First-principles data

1. β-Ga2O3 (C2/m) with Ce on 1.67% of the Ga sites (6.3×10²⁰ cm⁻³), periodic array of neutral dopants, site beside 6 O, at the undoped r2SCAN lattice, no spin-orbit coupling: DFT (r2SCAN) (remark: the same calculation in HSE06 missed its lab check; dopant states pin the Fermi level, so the carrier count is an estimate) optical (conductivity) effective mass of electrons in the a direction (undoped host, RBA, same carrier density) 0.323 m₀, rigid-band optical effective mass of the undoped host along the b axis at the same electron density 0.322 m₀, electron optical effective mass perpendicular to both a and b from the rigid bands of the pristine host at equal carrier density 0.310 m₀
2. Ta_Mg-doped MgZnO<sub>2</sub> (Pmc21) at 6.25% site fraction, 1.3×10²¹ Ta/cm³, ordered alloy, periodic array of neutral dopants, at the undoped r2SCAN lattice, site symmetry 1, no spin-orbit coupling: TASK on r2SCAN geometries (remark: the same calculation in HSE06 missed its lab check; another form is close in energy, and other methods may prefer it) optical (conductivity) effective mass of electrons in the a direction (undoped host, RBA, same carrier density) 0.502 m₀, rigid-band optical effective mass of the undoped host along the b axis at the same electron density 0.531 m₀, c-axis optical effective mass of the undoped host at the same electron density in the rigid-band approximation 0.513 m₀